Simulation summary

[DFT (LDA)] MnO4 (space group P2/m), no spin (remark: doubtful: it includes the strain energy of another functional's geometry): total energy relative to the ferromagnetically initialized calculation = -101.0 meV per Mn atom
[DFT-PBEsol] GaInMn₂La₆S₁₄ (space group P3), spin-paired calculation (remark: doubtful: two programs disagree under PBEsol): total energy relative to the ferromagnetically initialized calculation = 414.3 meV per Mn atom
[hybrid DFT (HSE06)] La₃MnAlS₇ (lanthanum manganese aluminum sulfide) (space group P6₃), spin-paired calculation (remark: doubtful: it includes the strain energy of another functional's geometry): total energy relative to the ferromagnetically initialized calculation = 2974 meV per Mn atom
[LAK] PbMn₂F₆ (lead manganese fluoride) (space group P3̄1m), collinear AFM, moments changing sign from one (112̄0) plane to the next (remark: doubtful: it includes the strain energy of another functional's geometry): total energy relative to the ferromagnetically initialized calculation = 2.99 meV per Mn atom
[HSE12s] Mn-Pd compound MnPd₈ (space group I4/mmm), spin-paired calculation (remark: doubtful: it includes the strain energy of another functional's geometry): total energy relative to the ferromagnetically initialized calculation = 5439 meV per Mn atom
[PBEsol+U] Mg2MnWO6 (space group P21/c), spins alternating (001) planes (remark: doubtful: it includes the strain energy of another functional's geometry): total energy relative to the ferromagnetically initialized calculation = -5.83 meV per Mn atom
[DFT (r2SCAN)] Ta-Nb-Mn compound TaNbMn (space group Imma), collinear AFM, moments changing sign from one (100) plane to the next (remark: doubtful: it includes the strain energy of another functional's geometry): total energy relative to the ferromagnetically initialized calculation = 110.3 meV per Mn atom
[r2SCAN+SOC] Hf₂Mn₂CSi₂ (space group I4/mmm), collinear AFM, moments changing sign from one (001) plane to the next (remark: doubtful: it includes the strain energy of another functional's geometry): total energy relative to the ferromagnetically initialized calculation = -6.90 meV per Mn atom
[AM05] Mn₃ZnC₂ (manganese zinc carbide) (space group P6₃/mmc), spin-paired calculation (remark: doubtful: it includes the strain energy of another functional's geometry): total energy relative to the ferromagnetically initialized calculation = 142.7 meV per Mn atom
[BEEF-vdW] KMnBiCl6 (space group P312), spins alternating (0001) planes (remark: doubtful: it includes the strain energy of another functional's geometry): total energy relative to the ferromagnetically initialized calculation = -1.05 meV per Mn atom
[DFT (r2SCAN)] Sr2Mn3Bi2O2 (space group I4/mmm), no spin (remark: doubtful: it includes the strain energy of another functional's geometry): total energy relative to the ferromagnetically initialized calculation = 1623 meV per Mn atom
[PBEsol+SOC] Mn₃GeSn₂ (space group P6/mmm), collinear AFM, moments changing sign from one (0001) plane to the next (remark: doubtful: it includes the strain energy of another functional's geometry): total energy relative to the ferromagnetically initialized calculation = 29.18 meV per Mn atom
[hybrid DFT (HSE06)] Mn2B3 (space group Cmcm), spins alternating (001) planes (remark: doubtful: it includes the strain energy of another functional's geometry): total energy relative to the ferromagnetically initialized calculation = 155.7 meV per Mn atom
[DFT (LDA)] MnZnS₂ (manganese zinc sulfide) (space group P3m1), collinear AFM, moments changing sign from one (101̄1) plane to the next (remark: doubtful: it includes the strain energy of another functional's geometry): total energy relative to the ferromagnetically initialized calculation = -293.4 meV per Mn atom
[TPSS] Pt₁₀Mn₂AsP (space group I4/mmm), collinear AFM, moments changing sign from one (101) plane to the next (remark: doubtful: it includes the strain energy of another functional's geometry): total energy relative to the ferromagnetically initialized calculation = 78.54 meV per Mn atom
[TM] Na2MnF6 (space group P-31m), spins alternating (0001) planes (remark: doubtful: it includes the strain energy of another functional's geometry): total energy relative to the ferromagnetically initialized calculation = -0.88 meV per Mn atom
[RPA@PBEsol] Nb-Mn-Ga compound NbMn₂Ga (space group Fm3̄m), spin-paired calculation (remark: doubtful: it includes the strain energy of another functional's geometry): total energy relative to the ferromagnetically initialized calculation = 115.0 meV per Mn atom
[BEEF-vdW] Ba3Mn2S6 (space group I4/mmm), spins alternating (100) planes (remark: doubtful: it includes the strain energy of another functional's geometry): total energy relative to the ferromagnetically initialized calculation = 35.09 meV per Mn atom